* Ti3MnB4 (space group Pmmm): r2SCAN meta-GGA crystal density 5.16 g/cm^3, formation energy with respect to competing phases 17 meV atom⁻¹, cohesive energy per atom 6.12 eV/atom, density of states at the Fermi level 0.25 per eV per atom
* CsCl-type ScPt: r2SCAN meta-GGA crystal density 11.25 g/cm^3, formation energy with respect to competing phases 15 meV atom⁻¹, cohesive energy per atom 6.16 eV/atom, density of states at the Fermi level 0.54 per eV per atom
* sodium triniobate (space group Ibam): r2SCAN meta-GGA crystal density 5.33 g/cm^3, formation energy with respect to competing phases 13 meV atom⁻¹, cohesive energy per atom 6.43 eV/atom
* Gd5Pd2Sb (space group I4/mcm): r2SCAN meta-GGA crystal density 8.78 g/cm^3, formation energy with respect to competing phases 30 meV atom⁻¹, cohesive energy per atom 4.63 eV/atom, density of states at the Fermi level 0.96 per eV per atom
* TaNiTe2 (space group Pmna): r2SCAN+rVV10 crystal density 9.05 g/cm^3, formation energy with respect to competing phases -3 meV atom⁻¹, cohesive energy per atom 4.93 eV/atom, density of states at the Fermi level 0.42 per eV per atom
* SrPd6Sb4 (space group P-6m2): r2SCAN meta-GGA crystal density 9.20 g/cm^3, formation energy with respect to competing phases 39 meV atom⁻¹, cohesive energy per atom 3.91 eV/atom, density of states at the Fermi level 0.40 per eV per atom
* In17RhSe27 (space group P1): r2SCAN+rVV10 crystal density 5.92 g/cm^3, formation energy with respect to competing phases 11 meV atom⁻¹, cohesive energy per atom 3.40 eV/atom
* Zr15VO32 (space group P1): r2SCAN meta-GGA crystal density 5.99 g/cm^3, formation energy with respect to competing phases 36 meV atom⁻¹, cohesive energy per atom 7.41 eV/atom
* Ag32Sn7OsSe32 (space group Cm): r2SCAN+rVV10 crystal density 6.71 g/cm^3, formation energy with respect to competing phases 59 meV atom⁻¹, cohesive energy per atom 3.23 eV/atom
* BiScO4 (space group Cmmm): r2SCAN+rVV10 crystal density 6.88 g/cm^3, formation energy with respect to competing phases 22 meV atom⁻¹, cohesive energy per atom 5.20 eV/atom
* Er2RhGa3 (space group Cm): r2SCAN+rVV10 crystal density 9.50 g/cm^3, formation energy with respect to competing phases 49 meV atom⁻¹, density of states at the Fermi level 0.52 per eV per atom
* CuGaSeS (space group I212121): r2SCAN meta-GGA crystal density 5.04 g/cm^3, formation energy with respect to competing phases 8 meV atom⁻¹, cohesive energy per atom 3.68 eV/atom
* ferroelectric lithium tantalate (space group R3c): r2SCAN meta-GGA crystal density 7.45 g/cm^3, formation energy with respect to competing phases -38 meV atom⁻¹, cohesive energy per atom 6.56 eV/atom [lab value: density 7.45 g/cm³ (trigonal, single crystal, 298 K)]
* W2Mo5 (space group R-3m): r2SCAN meta-GGA crystal density 12.79 g/cm^3, formation energy with respect to competing phases 3 meV atom⁻¹, cohesive energy per atom 6.30 eV/atom, density of states at the Fermi level 0.50 per eV per atom
* Sr2YOsO6 (space group P21/c): r2SCAN meta-GGA crystal density 6.63 g/cm^3, formation energy with respect to competing phases -56 meV atom⁻¹, cohesive energy per atom 6.04 eV/atom
* thorium monoarsenide (space group Fm-3m): DFT-LDA crystal density 9.87 g/cm^3, formation energy with respect to competing phases -173 meV atom⁻¹, density of states at the Fermi level 0.66 per eV per atom
* Sn5Te6 (space group R-3m): r2SCAN+rVV10 crystal density 6.45 g/cm^3, formation energy with respect to competing phases -2 meV atom⁻¹, cohesive energy per atom 3.21 eV/atom, density of states at the Fermi level 0.42 per eV per atom
* Ba2MnRuO6 (space group R-3m): r2SCAN meta-GGA crystal density 6.54 g/cm^3, formation energy with respect to competing phases 6 meV atom⁻¹, cohesive energy per atom 5.39 eV/atom
* Ni2GaGe3 (space group P-4m2): r2SCAN meta-GGA crystal density 7.46 g/cm^3, formation energy with respect to competing phases 36 meV atom⁻¹, cohesive energy per atom 4.16 eV/atom, density of states at the Fermi level 0.32 per eV per atom
* K3NaFe2O8 (space group P-3m1): r2SCAN+U crystal density 2.92 g/cm^3, formation energy with respect to competing phases 89 meV atom⁻¹
* Ga2Al4O9 (space group P-3c1): r2SCAN meta-GGA crystal density 4.88 g/cm^3, formation energy with respect to competing phases 14 meV atom⁻¹, cohesive energy per atom 5.93 eV/atom
* BaSrLuBiO6 (space group P21): r2SCAN meta-GGA crystal density 7.79 g/cm^3, formation energy with respect to competing phases 12 meV atom⁻¹, cohesive energy per atom 5.41 eV/atom
* LiNdGeO4 (space group Pbcn): HSE06 hybrid DFT crystal density 5.82 g/cm^3, formation energy with respect to competing phases -5 meV atom⁻¹
* Co2GaPb (space group Fm-3m): r2SCAN meta-GGA crystal density 11.35 g/cm^3, formation energy with respect to competing phases 478 meV atom⁻¹, cohesive energy per atom 3.39 eV/atom, density of states at the Fermi level 0.37 per eV per atom
* ErCu3Ni4O12 (space group Im-3): r2SCAN meta-GGA crystal density 7.16 g/cm^3, formation energy with respect to competing phases -9 meV atom⁻¹, density of states at the Fermi level 0.17 per eV per atom
* Sc5Rh4Si10 (space group P4/mbm): r2SCAN meta-GGA crystal density 4.95 g/cm^3, formation energy with respect to competing phases 32 meV atom⁻¹, cohesive energy per atom 5.52 eV/atom, density of states at the Fermi level 0.39 per eV per atom
* Y2MgNi2 (space group P4/mbm): r2SCAN meta-GGA crystal density 5.25 g/cm^3, formation energy with respect to competing phases 5 meV atom⁻¹, cohesive energy per atom 4.17 eV/atom, density of states at the Fermi level 0.72 per eV per atom
* SrAl2Si2 (space group P-3m1): r2SCAN meta-GGA crystal density 2.91 g/cm^3, formation energy with respect to competing phases -63 meV atom⁻¹, cohesive energy per atom 4.02 eV/atom, density of states at the Fermi level 0.08 per eV per atom
* CdGeI4 (space group C2/m): r2SCAN+rVV10 crystal density 5.37 g/cm^3, formation energy with respect to competing phases 5 meV atom⁻¹, cohesive energy per atom 2.37 eV/atom
* ThRh2In (space group P6_3/mmc): r2SCAN meta-GGA crystal density 11.29 g/cm^3, formation energy with respect to competing phases 51 meV atom⁻¹, cohesive energy per atom 5.61 eV/atom, density of states at the Fermi level 0.68 per eV per atom
* Mg2HfIr5B2 (space group P4/mbm): DFT (PBEsol) crystal density 14.64 g/cm^3, density of states at the Fermi level 0.22 per eV per atom
* Co7PdSi16 (space group Fm-3m): r2SCAN meta-GGA crystal density 5.21 g/cm^3, formation energy with respect to competing phases 13 meV atom⁻¹, cohesive energy per atom 5.04 eV/atom, density of states at the Fermi level 0.30 per eV per atom